bare NiSi(010), in the setting Pnma, whose b is the shortest axis, surface Ni atom (bonded to 5 Si, and to Cl of the adsorbate; 0.2 Å above the adsorbate-free surface's top heavy atom) beside reacted WCl5 (split into Cl4W (on Ni and Si) and Cl (on Si)), coverage 0.89 per nm² / RPBE ΔSCF on r2SCAN+rVV10 geometries (remark: its lab check passed, but had no case like this; the thin slab distorts; the surface is metastable, as it has a lower form; other products may be lower) / Ni 2p3/2 binding energy shift relative to the substrate peak -1.14 eV